Formula & Symmetry & Method & Remark & net magnetization [μB per atom] \\
\hline
LiV$_3$(BO$_3$)$_2$(CO$_3$)$_2$ & P-1 & r2SCAN & - & 0.30 \\
Li$_2$Mn(OH)$_6$ & P1 & r2SCAN+rVV10 & the magnetic order is undecided & 0.20 \\
Cs$_2$SnI$_2$Br$_4$ & P4$_2$/mnm & r2SCAN+rVV10 & - & 0.00 \\
rubidium vanadium jarosite (RbV$_3$(SO$_4$)$_2$(OH)$_6$) & - & r2SCAN+U & the magnetic order is undecided & 0.23 \\
Ta$_4$BP & I422 & r2SCAN & - & 0.00 \\
PbZrF8 & Pc & r2SCAN & - & 0.00 \\
K & Im-3m & r2SCAN+rVV10 & - & 0.00 \\
PtGa & Pm-3m & r2SCAN & - & 0.00 \\
Ag$_5$AsS$_4$Br$_2$ & Amm2 & r2SCAN+rVV10 & - & 0.00 \\
CdTe & P6$_4$22 & r2SCAN+rVV10 & - & 0.00 \\
Na$_2$SrCu$_2$As$_2$ & P6$_3$/mmc & r2SCAN & - & 0.00 \\
Cd$_4$CoI$_{10}$ & I-4 & r2SCAN+U & the magnetic order is undecided & 0.20 \\
Ba$_3$FeIrO$_7$ & I4mm & r2SCAN+U & - & 0.00 \\
BaRu2O7 & C2 & r2SCAN & - & 0.00 \\
Ni$_2$Pt$_2$Cd & I4/mmm & r2SCAN & - & 0.00 \\
Rb3CrO(CO3)2 & Cmmm & r2SCAN+U & - & 0.00 \\